With r2SCAN, we obtain for Ti3MoN4 in Pm-3m an enthalpy of formation of -1.5 eV/atom.